Computed values

Compound & Symmetry & System & Functional & Remark & Aluminum-27 A-tensor principal value closest to zero [MHz] & Intermediate-magnitude principal value of the ²⁷Al hyperfine tensor [MHz] & ²⁷Al principal hyperfine constant A$_{ii}$ (largest in magnitude) [MHz] \\
\hline
wurtzite AlN & P63mc & C on N's site next to Ti on Al's site, charge -1, spin 1/2, about Cs symmetry, nucleus: Al with 4 N at 1.87 to 1.90 Å, 3.03 Å from the atom with the most spin, mean of 2 alike & HSE06 hybrid DFT & the isotropic part lacks core polarization & 15.2 & 15.9 & 18.0 \\